Computed values

| Crystal | Symmetry | Functional | Result |
|---|---|---|---|
| Sr2P | Fd-3m | DFT-PBEsol | DOS within ~0.4 eV of EF 0.493 states/eV per atom; arithmetic mean of the Voigt and Reuss shear moduli 10.29 GPa; polycrystalline Young's modulus (Hill) 26.35 GPa; elastic stiffness constant C11 29.60 GPa; elastic stiffness constant C12 15.17 GPa; elastic stiffness constant C44 13.06 GPa |
| Nb8V | C2/m | DFT-r2SCAN | DOS within ~0.4 eV of EF 1.385 states/eV per atom |